First-principles data

With r2SCAN+rVV10, we obtain for the (131) facet of La2YO3 (space group C2/m) a surface energy per unit area of 1.10 J/m².
With r2SCAN, we obtain for the (150) facet of TaWB (space group Cmcm) a surface energy per unit area of 3.59 J/m².